At the r²SCAN level, SnSi2CGe2(010) surface [No. 8] (7.4 Å slab) (remark: doubtful: it includes the strain energy of another functional's geometry) shows a surface formation energy of 0.81 J/m2.

At the r²SCAN level, ZnK4As2(11-20) surface [No. 166] (8.5 Å slab) (remark: doubtful: it includes the strain energy of another functional's geometry) shows a surface formation energy of 0.35 J/m2.

According to RPBE, the (100) surface of Mn2Sb (dimanganese antimonide) [No. 129] (7.7 Å slab) (remark: not the ground state; doubtful: it includes the strain energy of another functional's geometry) has a surface formation energy of 0.88 J/m2.

At the GGA-PBE level, Sn4Pt(001) surface [No. 68] (12.8 Å slab) (remark: doubtful: it includes the strain energy of another functional's geometry) shows a surface formation energy of 0.59 J/m2.

At the r²SCAN+rVV10 level, CsCl-type FeV(110) surface (16.1 Å slab) (remark: doubtful: it includes the strain energy of another functional's geometry) shows a surface formation energy of 2.84 J/m2.

According to GGA-PBE, Zn2CdTe3(11-20) surface [No. 156] (8.9 Å slab) has a surface formation energy of 0.20 J/m2.

At the PBE+D3(BJ) level, ordered AlP0.5As0.5(11-20) surface [No. 160] (3.9 Å slab) (remark: doubtful: it includes the strain energy of another functional's geometry) shows a surface formation energy of 0.87 J/m2.

According to GGA-PBEsol, Ga3PAs2(11-20) surface [No. 156] (7.9 Å slab) has a surface formation energy of 0.72 J/m2.

According to GGA-PBEsol, the (100) surface of orthorhombic LaInO3 [Pnma] (5.9 Å film) has a surface formation energy of 1.03 J/m2.

According to MACE-MPA-0 (machine-learned potential), the (11-20) surface of ferroelectric LiNbO3 [R3c] (10.4 Å film) has a surface formation energy of 0.94 J/m2.

At the GGA-PBE level, the (001) surface of γ-TiCu [P4/nmm] (11.9 Å film) shows a surface formation energy of 2.52 J/m2.

At the r²SCAN level, the (11-20) surface of theta-TaN [P-6m2] (5.9 Å film) shows a surface formation energy of 3.35 J/m2.